Calculated properties

Task: estimate the DFT-r2SCAN result for an additional nickel atom in the amorphous ZnSnO3 matrix (charge +2, mean over cells) (remark: not checked against measurements; a learned potential made the glass; a lower path may be missing).
Answer: barrier to diffuse 10 Å from its lowest-energy site 1.92 eV